Computed values

r2SCAN+rVV10 with HSE06 band edges predicts that an AuSn(101̄1)/indium phosphide (110) Schottky contact (remark: this method failed a lab check: a barrier's change between two metals on one substrate) has an electron barrier of 0.46 eV and a hole barrier of 0.92 eV.

HSE06 hybrid DFT gives PtSi(110)/Si₀.₅Ge₀.₅(111), H interstitial at the interface (1.25×10¹⁴ atoms/cm²) (remark: another sort of site lies lower; the Fermi level reaches a band edge; an idealized interface; the same calculation in r2SCAN failed its lab check) an electron barrier of 0.99 eV and a hole barrier of -0.07 eV.

r2SCAN+rVV10 with HSE06 band edges predicts that olivine-structured beryllium aluminate (101) covered by platinum(111) has an electron barrier of 5.23 eV.

r2SCAN+rVV10 with HSE06 band edges predicts that a PdCu₃(110)/c-BN(110) Schottky contact (remark: this method failed a lab check: a barrier's change between two metals on one substrate) has an electron barrier of 2.90 eV and a hole barrier of 2.89 eV.

r2SCAN with HSE06 band edges gives a HfPt₃/beryllium telluride (001) Schottky junction (remark: this method failed its lab check) an electron barrier of 1.77 eV and a hole barrier of 0.64 eV.

r2SCAN+rVV10 with HSE06 band edges predicts that a PrCd(110)/magnesium germanide (110) Schottky contact (remark: this method failed a lab check: a barrier's change between two metals on one substrate; 4f levels left out) has an electron barrier of 0.11 eV and a hole barrier of 0.31 eV.

r2SCAN with HSE06 band edges gives a MnNi₃/SiGe(100) Schottky junction (remark: this method failed its lab check) an electron barrier of 0.72 eV and a hole barrier of 0.31 eV.

r2SCAN with HSE06 band edges gives a ZrCu₅/germanium(100) Schottky junction (remark: this method failed its lab check) an electron barrier of 0.29 eV and a hole barrier of 0.36 eV.

r2SCAN with HSE06 band edges predicts that a ZrOs₂/gallium nitride (0001̄) Schottky junction (remark: this method failed its lab check) has an electron barrier of 1.22 eV and a hole barrier of 1.93 eV.

r2SCAN with HSE06 band edges gives Gd on InAlP2(110) (remark: this method failed a lab check: a barrier's change between two contacts on one III–V crystal; this method failed a lab check: a barrier's change between two nitrides or other such compounds on Si or Ge; 4f levels left out) an electron barrier of 0.94 eV and a hole barrier of 1.29 eV.

r2SCAN+rVV10 with HSE06 band edges gives a chromium dioxide (101)/beryllium oxide (101̄0) Schottky contact (remark: this method failed a lab check: a barrier's change between two metals on one substrate) an electron barrier of 7.79 eV and a hole barrier of 1.81 eV.

r2SCAN+rVV10 with HSE06 band edges predicts that the 1L tin monoxide/iron(110) interface (remark: this method failed a lab check: a barrier's change between two contacts, against spectra) has an electron barrier of 1.628 eV and a hole barrier of 2.36 eV.

r2SCAN with HSE06 band edges predicts that ReSi on diamond(001) (remark: this method failed its lab check) has an electron barrier of 4.69 eV and a hole barrier of 0.60 eV.

r2SCAN with HSE06 band edges gives a Nb₃Rh/gallium arsenide (110) Schottky junction (remark: this method failed its lab check) an electron barrier of 0.51 eV and a hole barrier of 0.72 eV.

r2SCAN+rVV10 with HSE06 band edges gives an AlTi₄N₃(0001)/yttrium fluoride (010) Schottky contact (remark: this method failed a lab check: a barrier's change between two metals on one substrate) an electron barrier of 3.02 eV and a hole barrier of 7.30 eV.

r2SCAN with HSE06 band edges gives a ruthenium/indium arsenide (100) Schottky junction (remark: this method failed a lab check: a barrier's change between two contacts on one III–V crystal; this method failed a lab check: a barrier's change between two nitrides or other such compounds on Si or Ge) an electron barrier of -0.33 eV and a hole barrier of 0.58 eV.

r2SCAN with HSE06 band edges predicts that an YCu₂/AlGaN₂(101̄0) Schottky junction (remark: this method failed its lab check) has an electron barrier of 1.89 eV and a hole barrier of 2.29 eV.

r2SCAN with HSE06 band edges gives a copper(II) sulfide/zinc oxide (0001̄) Schottky junction (remark: this method failed its lab check) an electron barrier of 1.68 eV and a hole barrier of 0.82 eV.

r2SCAN with HSE06 band edges gives a thallium/Cd₂SeTe(110) Schottky junction (remark: this method failed a lab check: a barrier's change between two contacts on one III–V crystal; this method failed a lab check: a barrier's change between two nitrides or other such compounds on Si or Ge) an electron barrier of -0.02 eV and a hole barrier of 1.12 eV.

r2SCAN+rVV10 with HSE06 band edges predicts that a neodymium monotelluride (100)/gallium antimonide (110) Schottky contact (remark: this method failed a lab check: a barrier's change between two metals on one substrate; 4f levels left out) has an electron barrier of 0.85 eV and a hole barrier of -0.24 eV.

r2SCAN+rVV10 with HSE06 band edges gives a nickel disilicide (111)/AlGaAs₂(112) [zincblende (110)] Schottky contact (remark: this method failed a lab check: a barrier's change between two metals on one substrate) an electron barrier of 0.85 eV and a hole barrier of 0.90 eV.

r2SCAN with HSE06 band edges gives Hf2Ga on In2AsP(001) (remark: this method failed its lab check) an electron barrier of -0.12 eV and a hole barrier of 0.87 eV.

r2SCAN with HSE06 band edges predicts that a strontium/silicon(111) Schottky junction has an electron barrier of 0.52 eV and a hole barrier of 0.60 eV.

r2SCAN with HSE06 band edges predicts that a CuZn/silicon(100) Schottky junction (remark: this method failed its lab check) has an electron barrier of 0.48 eV and a hole barrier of 0.64 eV.

r2SCAN with HSE06 band edges predicts that a trimolybdenum silicide/aluminum arsenide (001) Schottky junction (remark: this method failed a lab check: a barrier's change between two contacts on one III–V crystal; this method failed a lab check: a barrier's change between two nitrides or other such compounds on Si or Ge) has an electron barrier of 0.87 eV and a hole barrier of 1.12 eV.

r2SCAN with HSE06 band edges predicts that a CaAg/6H-SiC(0001) Schottky junction (remark: this method failed its lab check) has an electron barrier of 1.07 eV and a hole barrier of 1.84 eV.

r2SCAN with HSE06 band edges predicts that a La₅Si₃/silicon(111) Schottky junction, with interfacial Li (remark: this method failed its lab check) has an electron barrier of 0.39 eV and a hole barrier of 0.73 eV.

r2SCAN+rVV10 with HSE06 band edges predicts that the 1L gallium selenide/zirconium nitride (100) interface (remark: the sheet didn't stay whole; this method failed a lab check: a barrier's change between two contacts, against spectra) has an electron barrier of 0.48 eV and a hole barrier of 2.508 eV.

r2SCAN with HSE06 band edges predicts that an Er₃Si₅/gallium antimonide (100) Schottky junction (remark: this method failed a lab check: a barrier's change between two contacts on one III–V crystal; this method failed a lab check: a barrier's change between two nitrides or other such compounds on Si or Ge; 4f levels left out) has an electron barrier of 0.13 eV and a hole barrier of 0.40 eV.

r2SCAN with HSE06 band edges gives a magnesium/Ga₂AsSb(001) Schottky junction (remark: this method failed a lab check: a barrier's change between two contacts on one III–V crystal; this method failed a lab check: a barrier's change between two nitrides or other such compounds on Si or Ge) an electron barrier of 0.00 eV and a hole barrier of 0.41 eV.

r2SCAN with HSE06 band edges predicts that a Mo₃Ga/germanium(110) Schottky junction (remark: this method failed its lab check) has an electron barrier of 0.53 eV and a hole barrier of 0.13 eV.

r2SCAN+rVV10 with HSE06 band edges predicts that a cobalt monosilicide (100)/orthorhombic barium titanate (100) Schottky contact (remark: this method failed a lab check: a barrier's change between two metals on one substrate) has an electron barrier of 0.29 eV and a hole barrier of 3.23 eV.